compound & system & theory & remark & alloy formation energy referenced to the corresponding CdI$_{2}$ and MgI$_{2}$ sheets [meV atom⁻¹] \\
\hline
Cd$_{3}$MgI$_{8}$ & freestanding sheet & PET-OMAD-S (machine-learned potential) & doubtful: the cell and its end members may not have kept one structure & 0.779 \\